{"compound": "In₃GaTe₂S₂", "space_group": "Pm", "method": "PBEsol+D3(BJ)", "mean electron mass [m_e]": 0.21}
{"compound": "HfZrTi₂Te₈", "space_group": "P2/m", "system": "superlattice period 2 + 2", "method": "r2SCAN-L", "density of states within about 0.4 eV of the Fermi level [states/eV per atom]": 0.427}
{"compound": "rutile VO₂", "space_group": "P4₂/mnm", "experiment": "VO2 (monoclinic, P21/c): band gap 0.7 eV (low-temperature semiconducting phase)", "method": "TASK", "computed band gap [eV]": 0.00}
{"compound": "BaAu₂Ga₂", "space_group": "P4/nmm", "method": "WC", "energy of formation [eV/atom]": -0.60}
{"compound": "Cs₂PdSb₂", "space_group": "Cmcm", "method": "r²SCAN", "energy of formation [eV/atom]": -0.63}
{"compound": "CuAu-ordered CuInS₂", "space_group": "P4̄m2", "experiment": "CuInS2 (I-42d): Debye temperature 264 K (bulk)", "method": "BEEF-vdW", "elastic constant C44 [GPa]": 33.02, "Poisson's ratio (Hill average)": 0.322, "longitudinal speed of sound in a polycrystal [km/s]": 4.529, "transverse speed of sound in a polycrystal [km/s]": 2.321, "elastic Debye temperature [K]": 274.9}
{"compound": "MoIr2Ga", "space_group": "P4/mmm", "method": "LAK", "remark": "doubtful: it includes the strain energy of another functional's geometry", "energy of formation [eV/atom]": -0.44}
{"compound": "MgAsP", "space_group": "C222", "system": "2 + 2 superlattice", "method": "HSE06", "mean distance from P to its 4 nearest neighbours [Å]": 2.434}
{"compound": "RuIrNi4Al2C", "space_group": "P4mm", "system": "1 + 1 superlattice", "method": "HSE06", "computed band gap [eV]": 0.00}
{"compound": "BaSrZn₄Bi₄", "space_group": "P4/mmm", "system": "superlattice period 1 + 1", "method": "SG4", "remark": "doubtful: it includes the strain energy of another functional's geometry", "energy of formation [eV/atom]": -0.34}
{"compound": "Ge₂SeTe", "system": "ultrathin sheet, untwisted bilayer, Se over deeper-lying Ge", "method": "LDA", "binding energy of the two layers [J/m²]": 0.484}
{"compound": "HfZrNi₂Si₄", "space_group": "P4mm", "method": "PBEsol", "volume [Å³/atom]": 14.7}